Simulation summary

1. orthorhombic barium strontium cobalt oxide (Ba3SrCo4O12) (space group Pmm2): hybrid DFT (HSE06) magnitude of the largest Co magnetic moment within atomic spheres 0.99 Bohr magnetons
2. orthorhombic FeAlO2Cl2 (space group Pmm2): hybrid DFT (HSE06) magnitude of the largest Fe magnetic moment within atomic spheres 3.91 Bohr magnetons, magnitude of the largest Cl magnetic moment within atomic spheres 0.19 Bohr magnetons, magnitude of the largest O magnetic moment within atomic spheres 0.18 Bohr magnetons
3. triclinic sodium magnesium manganese oxide (Na3MgMn2O6) (space group P1): hybrid DFT (HSE06) magnitude of the largest Mn magnetic moment within atomic spheres 3.36 Bohr magnetons
4. triclinic CrV3Sb2(PO4)6 (space group P1): hybrid DFT (HSE06) magnitude of the largest Cr magnetic moment within atomic spheres 2.38 Bohr magnetons, magnitude of the largest V magnetic moment within atomic spheres 1.55 Bohr magnetons
5. Na5MoO5 (space group C2/m): hybrid DFT (HSE06) magnitude of the largest Mo magnetic moment within atomic spheres 0.50 Bohr magnetons
6. trigonal rubidium indium vanadium chloride (RbInVCl6) (space group P-31c): hybrid DFT (HSE06) magnitude of the largest V magnetic moment within atomic spheres 2.49 Bohr magnetons
7. trigonal sodium plutonium vanadium bromide (NaPuVBr6) (space group P-31c): hybrid DFT (HSE06) magnitude of the largest Pu magnetic moment within atomic spheres 4.81 Bohr magnetons, magnitude of the largest V magnetic moment within atomic spheres 2.59 Bohr magnetons
8. monoclinic potassium zinc iridium oxide (K3Zn2IrO6) (space group C2/m): hybrid DFT (HSE06) magnitude of the largest Ir magnetic moment within atomic spheres 0.96 Bohr magnetons, magnitude of the largest O magnetic moment within atomic spheres 0.12 Bohr magnetons